First-principles data

r2SCAN+rVV10 predicts that amorphous Al87Zr13 oxynitride with 41% N (remark: a learned potential made the glass) has a density of 3.523 g/cm³, a Young's modulus of 176 GPa, a mean coordination of the cations of 4.46, a mean bond length of 1.901 Å and a formation energy of -2.43 eV/atom.

r2SCAN+rVV10 predicts that a-Si0.79Sr0.21O1.324N0.311 (remark: a learned potential made the glass) has a density of 2.984 g/cm³, a Young's modulus of 86.7 GPa, a mean coordination of the cations of 4.57, a mean bond length of 1.949 Å and a formation energy of -2.66 eV/atom.

r2SCAN gives a-Hf0.58Sc0.3Al0.12O0.84N0.633 (remark: a learned potential made the glass) a static dielectric constant of 22.1.

r2SCAN predicts that amorphous 63.6SnO2·11In2O3·20.8GeO2·4.6Al2O3 (remark: a learned potential made the glass) has a static dielectric constant of 12.6.

r2SCAN with HSE06's shift gives amorphous Zn73Hf20Ga7 oxide (remark: a learned potential made the glass) a refractive index at 633 nm of 1.993.

r2SCAN+rVV10 gives a-Si0.75Ba0.25O1.251N0.333 (remark: a learned potential made the glass) a density of 3.430 g/cm³, a Young's modulus of 74.5 GPa, a mean coordination of the cations of 4.86, a mean bond length of 2.117 Å and a formation energy of -2.66 eV/atom.

r2SCAN predicts that amorphous 66.7BaO·33.3Ta2O5 (remark: a learned potential made the glass) has a static dielectric constant of 13.9.

r2SCAN with HSE06's shift gives a-Zr0.4Hf0.39Al0.21O1.703N0.128 (remark: a learned potential made the glass) a calculated Tauc gap of 4.48 eV and a refractive index at 633 nm of 2.135.

r2SCAN+rVV10 predicts that amorphous Si37B34P29 oxide (remark: a learned potential made the glass) has a density of 2.294 g/cm³, a Young's modulus of 51.0 GPa, a mean coordination of the cations of 3.74, a mean bond length of 1.528 Å and a formation energy of -2.60 eV/atom.

r2SCAN gives amorphous Si52B37Sr11 oxide (remark: a learned potential made the glass) a static dielectric constant of 4.94.

r2SCAN with HSE06's shift predicts that amorphous 37.3SnO2·32.8ZnO·13Ga2O3·16.9HfO2 (remark: a learned potential made the glass) has a refractive index at 633 nm of 2.002.

r2SCAN gives amorphous 78.6In2O3·21.4WO3 (remark: a learned potential made the glass) a static dielectric constant of 17.7.

r2SCAN+rVV10 gives amorphous 45.9Ga2O3·18In2O3·19.7SiO2·16.4WO3 (remark: a learned potential made the glass) a density of 5.427 g/cm³, a Young's modulus of 96.7 GPa, a mean coordination of the cations of 4.84, a mean bond length of 1.929 Å and a formation energy of -2.12 eV/atom.

r2SCAN with HSE06's shift predicts that amorphous 83.3SnO2·12.5ZnO·4.2Al2O3 (remark: a learned potential made the glass) has a calculated Tauc gap of 2.31 eV and a refractive index at 633 nm of 2.056.

r2SCAN predicts that Co52Fe28P20 metallic glass (remark: a learned potential made the glass) has a density of 7.744 g/cm³, a mean coordination of 12.1, a mean bond length of 2.517 Å and a formation energy of -0.127 eV/atom.

r2SCAN with HSE06's shift gives a-Al0.37Si0.34Zr0.15B0.14O1.004N0.494 (remark: a learned potential made the glass) a calculated Tauc gap of 4.27 eV and a refractive index at 633 nm of 1.832.

r2SCAN+rVV10 predicts that a-Sb53Se47 (remark: a learned potential made the glass) has a density of 5.519 g/cm³, a Young's modulus of 22.5 GPa, a mean coordination of 2.66, a mean bond length of 2.722 Å and a formation energy of -0.109 eV/atom.

r2SCAN gives a-Si0.72Mg0.23B0.05O0.476N0.846 (remark: a learned potential made the glass) a static dielectric constant of 8.30.

r2SCAN+rVV10 gives a-Si16C74O10 (2.213 g/cc) (remark: a learned potential made the glass) a Young's modulus of 197 GPa, a mean coordination of 3.15, a mean bond length of 1.589 Å, a formation energy of 0.0417 eV/atom and a pressure of -1.2 GPa.

r2SCAN with HSE06's shift predicts that a-Ge8Sb35Se57 (remark: a learned potential made the glass; this method failed a lab check: Tauc gap, between like materials) has a calculated Tauc gap of 1.18 eV.

r2SCAN predicts that a-Ge7Sb26P12Se55 (remark: a learned potential made the glass) has a static dielectric constant of 21.2.

r2SCAN predicts that a-Ge31Se57S12 (remark: a learned potential made the glass) has a static dielectric constant of 7.44.

r2SCAN with HSE06's shift predicts that amorphous Ge34Se39Te27 (remark: a learned potential made the glass) has a refractive index at 1550 nm of 3.142.

r2SCAN+rVV10 predicts that a-Si19C42H39 (1.984 g/cc) (remark: a learned potential made the glass) has a Young's modulus of 112 GPa, a mean coordination of 4.04, a mean bond length of 1.829 Å, a formation energy of 0.0550 eV/atom and a pressure of 0.79 GPa.